DFT results

Crystal, Symmetry, System, Method, Remark, Result, experiment
monoclinic FeP4Ru, #10, -, r²SCAN, -, density 5.70 g/cm³; energy above competing phases 22 meV/atom; cohesive energy 4.62 eV/atom, -
rhombohedral FeLa2LiO6, #148, -, r²SCAN+U, -, calculated band gap 1.7 eV, -
tetragonal B3Ca2H13, #119, -, r²SCAN, -, volume 8 Å³/atom, -
DyMg7, Pmmn, -, PBE, -, shear modulus 16 GPa; Young's modulus 42 GPa, -
triclinic HLiO, #1, -, r²SCAN, -, density 1.71 g/cm³; energy above competing phases 34 meV/atom; cohesive energy 3.86 eV/atom, "HLiO (P4/nmm): density 1430 kg/m³, or 1.43 g/cm³, cohesive energy 1111.1 kJ/mol (standard enthalpy of atomisation at 298 K)"
monoclinic AlLi3S4Zn, #7, -, r²SCANh, -, volume 18 Å³/atom, -
tetragonal I2Mn, #137, -, r²SCAN+rVV10, -, volume 38 Å³/atom, -
RbCoO2, Ama2, transition: Néel, "r²SCAN+U fit to orders, Monte Carlo", -, Néel temperature by the fit to orders 707 K, -
hexagonal PtSbSm, #186, -, PBEsol, -, "energy to lift an f electron into the empty bands, in the Hubbard-I limit 5.9 eV", -
Cs4HgBiP, R3m, -, PBE, -, calculated band gap 0.5 eV, -
trigonal AlFO, #147, ISPIN = 1, r²SCAN+rVV10, -, volume 10 Å³/atom, -
Hf3Nb2GaSn3, P63/mcm, -, r²SCAN, -, formation energy -0.5 eV/atom, -
monoclinic F2NbSe2, #12, -, vdW-DF-cx, -, volume 20 Å³/atom, -
orthorhombic IrPS, #29, -, PBE, -, net magnetic moment 0.0 μB/atom, -
orthorhombic FO5V3, #31, -, r²SCAN+U+rVV10, the magnetic order is undecided, net magnetic moment 0.4 μB/atom, -
KNaGa2H6, P-31c, -, r²SCAN, -, mass that the first step gives off as H2 0.61 %, -
tetragonal GdLiS4Si, #82, -, r²SCAN, -, formation energy -1.5 eV/atom, -
triclinic ITeZr, #2, -, r²SCAN, -, formation energy -1.1 eV/atom, -
cubic KNNa2, #225, -, r²SCAN, -, density 2.53 g/cm³; energy above competing phases 539 meV/atom, -
rhombohedral B2Be3O6, #146, -, r²SCAN, -, shear modulus 165 GPa; Young's modulus 392 GPa, -
hexagonal LaPdSb, #194, -, r²SCAN, -, density 7.93 g/cm³; energy above competing phases -95 meV/atom; states at Fermi level 0.18 per eV per atom, -
NiMnF4, P-421m, -, HSE06, -, largest atomic moment 4.25 μB; magnetisation 0.00 T; lead of parallel spins over the best other order -24 meV per magnetic atom, -
rhombohedral Li2O6PdTe, #146, -, r²SCAN, -, volume 11 Å³/atom, -
tetragonal F5IrRb, #123, -, r²SCAN, -, largest atomic moment 0.49 μB; magnetisation 0.00 T; lead of parallel spins over the best other order -3 meV per magnetic atom, -